DFT results

Ca3UO6 (No. 148) / r2SCAN meta-GGA / electron density-of-states effective mass 25 m0 / effective conduction band density of states (300 K) 3.2e+21 cm^-3 / CB1–CB2 separation 0.00 eV / valence-band hole effective mass 4.6 m0 / hole DOS mass m_dh 8.4 m0 / effective valence band density of states (300 K) 6.1e+20 cm^-3